With DFT-PBEsol, we obtain for monoclinic K6Na6Bi3Sb (Cm, no. 8) a mean distance from Bi to its 11 nearest neighbours of 3.549 Å and a mean distance from Sb to its 11 nearest neighbours of 3.521 Å.